First-principles data

When NpB2 in P6/mmm is calculated with hybrid DFT (HSE06), the computed band gap is 0.00 eV.

We ran LC-ωPBE on FeSbO4 in C2 and found that its computed band gap is 9.68 eV.

When GaMg7 in P-6m2 is calculated with hybrid DFT (HSE06), the computed band gap is 0.00 eV.

When NbTaCs6Se8 in P-43m is calculated with HLE17, the computed band gap is 2.37 eV.

When Sc2Sr2O5 in P4/mmm is calculated with HISS, the computed band gap is 4.19 eV.

We ran PBE0 on InBrI2 in P-1 (at 4 gigapascals) and found that its computed band gap is 2.32 eV.

When CuSnSb in I4mm is calculated with HSE06+D3(BJ), the computed band gap is 0.00 eV.

When AlNiCl6 in C2/m ((100) biaxial strain, ε∥ = +4.5%, ε⊥ = 0) is calculated with HSEsol, the computed band gap is 0.87 eV.

We ran BEEF-vdW on Cu3Au-type Pt3Mn (↑↑↓↓ spin order) and found that its computed band gap is 0.00 eV.

We ran M06-SX on BiYO2Se in Cmcm (biaxially strained by -1.2% in the (100) plane) and found that its computed band gap is 2.62 eV.

In the lab, PdTe (NiAs type, P63/mmc) shows a band gap of 0 eV (a metal, no gap). When PdTe in Fm-3m is calculated with PBEsol+DMFT, the computed band gap is 0.00 eV.

We ran hybrid DFT (HSE06) on B7N3Sb2As2 in P1 and found that its computed band gap is 2.05 eV.

When AlCr in Fd-3m ((110) biaxial strain, ε∥ = +3%, ε⊥ = 0) is calculated with HISS, the computed band gap is 0.19 eV.

When Mn6SiGeC2 in I-42m (+1% biaxial strain in the (001) plane) is calculated with DFT-PBEsol (remark: doubtful), the computed band gap is 0.00 eV.

When Pb2ZnSnTe4 in P4/mmm (at 0.5 GPa) is calculated with hybrid DFT (HSE06), the computed band gap is 0.00 eV.

When K3SeF in Pm-3m is calculated with DFT-PBEsol, the computed band gap is 2.28 eV.